Calculated properties

Ba3Pd4Al4 in Immm / r2SCAN meta-GGA / volume 22.7 Å³/atom
Cm$_{4}$SiS$_{3}$ in I4/mmm, No. 139 / r2SCAN meta-GGA / theoretical band gap with spin-orbit coupling 0.00 eV
Mg$_{3}$NaRb$_{4}$F$_{12}$ in Im$\bar{3}$m, No. 229 / r2SCAN meta-GGA / nearest neighbours (Mg–F) 1.92 Å / nearest neighbours (Na–F) 2.23 Å / nearest neighbours (Rb–F) 2.93 Å
PtRhTi$_{2}$ in P4/mmm, No. 123 / r2SCAN meta-GGA / magnetic moment 0.00 μB/atom